Computed values

1. amorphous indium gallium zinc oxide with an atomic ratio of In:Ga:Zn = 1:1:4, O atom (neighbours Zn at 1.90 Å (which has 4 O), Zn at 1.99 Å (4 O), In at 2.16 Å (6 O); 3.13 Å from the defect) at interstitial H (charge -1; as H on metal; nearest metals Zn at 1.7 Å, In at 1.9 Å, Zn at 2.5 Å, In at 2.9 Å and Zn at 3.2 Å): LAK on r2SCAN geometries (remark: such values missed their lab check; a learned potential made the glass; usually not the lowest form at this charge; the sign means little, as η is near 1) C_Q (e²qQ/h) of ¹⁷O 4.32 MHz, ηQ 0.99